B2 nickel monoaluminide, silver incorporated on the aluminum sublattice; GGA-PBEsol (remark: not checked against measurements); relaxation volume ΔV_rel: 3.8 Å³; slope of the defect formation energy versus biaxial strain in the (001) plane (tensile positive): -29 meV/%; formation energy change per unit tensile strain under [100] uniaxial stress: -9 meV/%
IGZO (P2/m, no. 10), zinc-on-gallium antisite defect, with its cations ordered, in its lowest form at each charge; HSE06 (remark: not checked against measurements); relaxation volume in charge state 0: 3.8 Å³
sapphire (alumina), copper incorporated on the aluminum sublattice, in its lowest form at each charge; r²SCAN (remark: not checked against measurements); charge-state -1 relaxation volume, Fermi level pinned to the valence band edge: 5.1 Å³; defect relaxation volume in charge state -1 at EF = E_CBM: -2.9 Å³
rhombohedral lanthanum aluminate, hydrogen interstitial, in its lowest form at each charge; DD-r²SCAN (remark: rough, as the host's stress is far from linear; not checked against measurements); charge-state +1 relaxation volume, Fermi level pinned to the valence band edge: 4.0 Å³; defect relaxation volume in charge state +1 at EF = E_CBM: 2.6 Å³; strain derivative of the defect formation energy, dE_f/dε, for biaxial tension in the (001) plane, q = +1, EF at the VBM: -86 meV/%; lowest slope of formation energy vs. tensile strain among defect orientations, uniaxial stress along [100], charge +1, Fermi level at the valence band maximum: -58 meV/%; max. dE_f/dε over orientations (uniaxial stress ∥ [100], tensile ε > 0, q = +1, EF = E_VBM): 54 meV/%
body-centered cubic tantalum, substitutional copper atom; RPBE (remark: the same calculation in PBEsol missed its lab check); relaxation volume ΔV_rel: -5.1 Å³; slope of the defect formation energy versus biaxial strain in the (110) plane (tensile positive): 59 meV/%; formation energy change per unit tensile strain under [100] uniaxial stress: 15 meV/%
diamond (carbon), substitutional magnesium atom paired with a substitutional boron atom, in its lowest form at each charge; r²SCAN; charge-state -1 relaxation volume, Fermi level pinned to the valence band edge: 11.4 Å³; defect relaxation volume in charge state -1 at EF = E_CBM: 10.6 Å³; strain derivative of the defect formation energy, dE_f/dε, for biaxial tension in the (001) plane, q = -1, EF at the VBM: -575 meV/%; lowest slope of formation energy vs. tensile strain among defect orientations, uniaxial stress along [110], charge -1, Fermi level at the valence band maximum: -329 meV/%; max. dE_f/dε over orientations (uniaxial stress ∥ [110], tensile ε > 0, q = -1, EF = E_VBM): -238 meV/%
4H-silicon carbide, zinc incorporated on the silicon sublattice, in its lowest form at each charge; DD-r²SCAN (remark: the spin is unsure; not checked against measurements); relaxation volume in charge state 0: 5.0 Å³; formation energy sensitivity to equibiaxial tensile strain in the (001) plane for the defect with charge 0, ∂E_form/∂ε: -64 meV/%; strain coefficient of the formation energy for uniaxial stress along [100], tension positive, charge state q = 0: -25 meV/%
monoclinic hafnium oxide, nitrogen incorporated on the oxygen sublattice paired with magnesium incorporated on the hafnium sublattice, in its lowest form at each charge; r²SCAN (remark: not checked against measurements); relaxation volume in charge state 0: 1.5 Å³
α-quartz germanium dioxide, lithium interstitial, in the lowest form on its migration path; GGA-PBEsol (remark: not checked against measurements); charge-state +1 relaxation volume, Fermi level pinned to the valence band edge: 7.7 Å³; defect relaxation volume in charge state +1 at EF = E_CBM: 12.7 Å³
β-silicon nitride, phosphorus incorporated on the silicon sublattice paired with boron incorporated on the silicon sublattice, in its lowest form at each charge; r²SCAN (remark: not checked against measurements); relaxation volume in charge state 0: -10.1 Å³; formation energy sensitivity to equibiaxial tensile strain in the (001) plane for the defect with charge 0, ∂E_form/∂ε: 250 meV/%; strain sensitivity of the defect formation energy under [100] uniaxial tensile stress, signed minimum over orientations (q = 0): 66 meV/%; strain derivative of the defect formation energy for uniaxial stress along [100] (tensile strain positive), charge state 0, maximum over defect orientations: 81 meV/%
silicon, zinc-vacancy complex, in its lowest form at each charge; DD-r²SCAN (remark: the spin is unsure); charge-state -2 relaxation volume, Fermi level pinned to the valence band edge: -10.2 Å³; defect relaxation volume in charge state -2 at EF = E_CBM: -4.8 Å³; strain derivative of the defect formation energy, dE_f/dε, for biaxial tension in the (001) plane, q = -2, EF at the VBM: 80 meV/%; lowest slope of formation energy vs. tensile strain among defect orientations, uniaxial stress along [110], charge -2, Fermi level at the valence band maximum: 12 meV/%; max. dE_f/dε over orientations (uniaxial stress ∥ [110], tensile ε > 0, q = -2, EF = E_VBM): 63 meV/%
magnesium oxide, fluorine incorporated on the oxygen sublattice paired with fluorine incorporated on the oxygen sublattice, in its lowest form at each charge; HSE06 (remark: the pair may not be bound; not checked against measurements); charge-state +2 relaxation volume, Fermi level pinned to the valence band edge: 5.7 Å³; defect relaxation volume in charge state +2 at EF = E_CBM: 26.4 Å³; lowest (most negative or least positive) strain derivative of the formation energy among defect orientations, (001) biaxial tension, charge state +2, Fermi level at the valence band maximum: -88 meV/%; maximum dE_f/dε over defect orientations for biaxial tensile strain in the (001) plane, q = +2, EF at the VBM: -77 meV/%; lowest slope of formation energy vs. tensile strain among defect orientations, uniaxial stress along [110], charge +2, Fermi level at the valence band maximum: -44 meV/%; max. dE_f/dε over orientations (uniaxial stress ∥ [110], tensile ε > 0, q = +2, EF = E_VBM): -37 meV/%
bixbyite In2O3 (Ia-3), Hg on In's site, in its lowest form at each charge; r²SCAN (remark: not checked against measurements); relaxation volume in charge state 0: 4.6 Å³
zinc-blende SiGe, manganese interstitial, an ordered alloy, in its lowest form at each charge; r²SCAN (remark: not checked against measurements); charge-state +1 relaxation volume, Fermi level pinned to the valence band edge: 8.6 Å³; defect relaxation volume in charge state +1 at EF = E_CBM: 5.8 Å³; strain derivative of the defect formation energy, dE_f/dε, for biaxial tension in the (001) plane, q = +1, EF at the VBM: -59 meV/%; lowest slope of formation energy vs. tensile strain among defect orientations, uniaxial stress along [110], charge +1, Fermi level at the valence band maximum: -32 meV/%; max. dE_f/dε over orientations (uniaxial stress ∥ [110], tensile ε > 0, q = +1, EF = E_VBM): -24 meV/%
alpha-quartz SiO2 (P3221), C on O's site, in its lowest form at each charge; r²SCAN (remark: not checked against measurements); charge-state -2 relaxation volume, Fermi level pinned to the valence band edge: 5.2 Å³; defect relaxation volume in charge state -2 at EF = E_CBM: -24.6 Å³; strain derivative of the defect formation energy, dE_f/dε, for biaxial tension in the (001) plane, q = -2, EF at the VBM: -24 meV/%; lowest slope of formation energy vs. tensile strain among defect orientations, uniaxial stress along [100], charge -2, Fermi level at the valence band maximum: -37 meV/%; max. dE_f/dε over orientations (uniaxial stress ∥ [100], tensile ε > 0, q = -2, EF = E_VBM): 18 meV/%
CsCl-type ruthenium aluminide, cobalt incorporated on the aluminum sublattice; GGA-PBEsol (remark: not checked against measurements); relaxation volume ΔV_rel: -2.3 Å³; m_loc (solute): 1.4 μB; total magnetization change on defect formation: 1.9 μB; slope of the defect formation energy versus biaxial strain in the (001) plane (tensile positive): 33 meV/%; formation energy change per unit tensile strain under [100] uniaxial stress: 11 meV/%
ruthenium (P6_3/mmc, no. 194), substitutional aluminum atom; r²SCAN; Ω_rel (supercell size: 216 sites): 0.8 Å³; d_min(defect–Ru): 2.67 Å; Q_Bader(Al), defect atom: 2.04 e
aluminum (Fm-3m, no. 225), substitutional rhenium atom; r²SCAN; Ω_rel (supercell size: 216 sites): -6.5 Å³; d_min(defect–Al): 2.75 Å
aluminum nitride, ruthenium incorporated on the aluminum sublattice, in its lowest form at each charge; DD-r²SCAN (remark: the spin is unsure; not checked against measurements); charge-state -1 relaxation volume, Fermi level pinned to the valence band edge: 6.9 Å³; defect relaxation volume in charge state -1 at EF = E_CBM: -0.2 Å³; strain derivative of the defect formation energy, dE_f/dε, for biaxial tension in the (001) plane, q = -1, EF at the VBM: -372 meV/%; formation energy strain slope, uniaxial tension ∥ [100], q = -1, EF − E_VBM = 0: -132 meV/%
nickel monosilicide (Pnma, no. 62), phosphorus hopping between interstitial positions, at rest P takes a site of Ni and pushes that atom out, at the highest saddle for diffusion in three dimensions, P next to 4 Si and 5 Ni, host Si displaced off the lattice sites; r²SCAN (remark: rough, from a coarse k-mesh); relaxation volume ΔV_rel: 19.3 Å³
zinc-blende GaAs (F-43m), Cl on As's site, in its lowest form at each charge; HSE06; relaxation volume in charge state 0: 2.1 Å³; minimum dE_f/dε over defect orientations for biaxial tensile strain in the (001) plane, charge state 0: -78 meV/%; maximum dE_f/dε over defect orientations for biaxial tensile strain in the (001) plane, charge state 0: 123 meV/%; strain sensitivity of the defect formation energy under [110] uniaxial tensile stress, signed minimum over orientations (q = 0): -38 meV/%; strain derivative of the defect formation energy for uniaxial stress along [110] (tensile strain positive), charge state 0, maximum over defect orientations: 118 meV/%
wurtzite GaN (P63mc), Ag on Ga's site, in its lowest form at each charge; HSE06 (remark: not checked against measurements); charge-state -2 relaxation volume, Fermi level pinned to the valence band edge: 9.7 Å³; defect relaxation volume in charge state -2 at EF = E_CBM: -2.5 Å³; strain derivative of the defect formation energy, dE_f/dε, for biaxial tension in the (001) plane, q = -2, EF at the VBM: -133 meV/%; formation energy strain slope, uniaxial tension ∥ [100], q = -2, EF − E_VBM = 0: -45 meV/%
Ti2CN (I4_1/amd, no. 141), H at a vacancy trap on the Ti sublattice, H next to 1 C; r²SCAN (remark: rough, from a coarse k-mesh); relaxation volume ΔV_rel: -0.9 Å³
tantalum nitride (P-6m2, no. 187), B at a vacancy trap on the Ta sublattice, B next to 2 N; r²SCAN (remark: rough, from a coarse k-mesh); relaxation volume ΔV_rel: -0.9 Å³